At the r2SCAN+rVV10 level, Rb2HgTeO4 (I-4, tetragonal) shows a Te 5p orbital occupancy per atom of 1.4, a normalized first moment of the occupied Te 5p projected density of states about the VBM of -4.46 eV, an O 2p orbital occupancy per atom of 5.0 and a normalized first moment of the occupied O 2p projected density of states about the VBM of -2.19 eV.

According to DFT (r2SCAN), Cr2V4S9 (C2/c) has a Cr 3d orbital occupancy per atom of 4.7, a chromium 3d band centre (filled states only, Fermi level at zero) of -2.65 eV, a V 3d orbital occupancy per atom of 3.7, a vanadium 3d band centre (filled states only, Fermi level at zero) of -2.14 eV, a S 3p orbital occupancy per atom of 4.7 and a sulfur 3p band centre (filled states only, Fermi level at zero) of -3.57 eV.

According to DFT (r2SCAN), Zr6RuIr (I4/mmm) has a Zr 4d orbital occupancy per atom of 3.1, a zirconium 4d band centre (filled states only, Fermi level at zero) of -1.71 eV, a Ru 4d orbital occupancy per atom of 7.4, a ruthenium 4d band centre (filled states only, Fermi level at zero) of -2.57 eV, an Ir 5d orbital occupancy per atom of 7.9 and an iridium 5d band centre (filled states only, Fermi level at zero) of -3.45 eV.

At the DFT (r2SCAN) level, Sr2NiPdIn4 (Amm2) shows a Ni 3d orbital occupancy per atom of 9.0, a nickel 3d band centre (filled states only, Fermi level at zero) of -1.47 eV, a Pd 4d orbital occupancy per atom of 9.4, a palladium 4d band centre (filled states only, Fermi level at zero) of -3.21 eV, an In 5s orbital occupancy per atom of 1.3 and an indium 5s band centre (filled states only, Fermi level at zero) of -5.61 eV.

According to DFT (r2SCAN), La8AuGe5 (I-4) has a Ge 4s orbital occupancy per atom of 1.4, a germanium 4s band centre (filled states only, Fermi level at zero) of -7.69 eV, a Ge 4p orbital occupancy per atom of 3.0 and a germanium 4p band centre (filled states only, Fermi level at zero) of -1.50 eV.

At the DFT (r2SCAN) level, barium ruthenium iridium oxide (BaRuIrO6) (P312, trigonal) shows a Ba 5p orbital occupancy per atom of 5.9, a normalized first moment of the occupied Ba 5p projected density of states about the VBM of -11.58 eV, a Ru 4d orbital occupancy per atom of 5.6, a normalized first moment of the occupied Ru 4d projected density of states about the VBM of -4.35 eV, an Ir 5d orbital occupancy per atom of 6.4 and a normalized first moment of the occupied Ir 5d projected density of states about the VBM of -4.19 eV.

At the DFT (r2SCAN) level, intermetallic MnPt2Au6 (C2/m, monoclinic) shows a Mn 3d orbital occupancy per atom of 5.4, a manganese 3d band centre (filled states only, Fermi level at zero) of -3.30 eV, a Pt 5d orbital occupancy per atom of 9.2, a platinum 5d band centre (filled states only, Fermi level at zero) of -2.69 eV, an Au 5d orbital occupancy per atom of 9.7 and a gold 5d band centre (filled states only, Fermi level at zero) of -4.44 eV.

According to r2SCAN+U, LiMn(CO3)2 (P-1, triclinic) has a Mn 3d orbital occupancy per atom of 4.9, a normalized first moment of the occupied Mn 3d projected density of states about the VBM of -3.60 eV, a C 2p orbital occupancy per atom of 1.4, a normalized first moment of the occupied C 2p projected density of states about the VBM of -6.71 eV, an O 2p orbital occupancy per atom of 4.8 and a normalized first moment of the occupied O 2p projected density of states about the VBM of -3.89 eV.

According to DFT (r2SCAN), La2AgAl5 (Cmcm) has a La 5d orbital occupancy per atom of 2.3, a lanthanum 5d band centre (filled states only, Fermi level at zero) of -2.18 eV, a La 4f orbital occupancy per atom of 0.1, a lanthanum 4f band centre (filled states only, Fermi level at zero) of -1.65 eV, an Ag 4d orbital occupancy per atom of 9.7 and a silver 4d band centre (filled states only, Fermi level at zero) of -5.39 eV.

According to DFT (r2SCAN), intermetallic LaRhSn5 (P4/mmm, tetragonal) has a Sn 5s orbital occupancy per atom of 1.5, a tin 5s band centre (filled states only, Fermi level at zero) of -7.49 eV, a Sn 5p orbital occupancy per atom of 2.4 and a tin 5p band centre (filled states only, Fermi level at zero) of -3.37 eV.

According to r2SCAN+rVV10, PtTeS (C2/m, monoclinic) has a S 3p orbital occupancy per atom of 4.5 and a sulfur 3p band centre (filled states only, Fermi level at zero) of -4.11 eV.

According to DFT (r2SCAN), Nb4AlGeC2 (P-6m2) has a Nb 4d orbital occupancy per atom of 4.1, a niobium 4d band centre (filled states only, Fermi level at zero) of -3.28 eV, an Al 3p orbital occupancy per atom of 2.1, an aluminum 3p band centre (filled states only, Fermi level at zero) of -2.91 eV, a Ge 4s orbital occupancy per atom of 1.3 and a germanium 4s band centre (filled states only, Fermi level at zero) of -9.14 eV.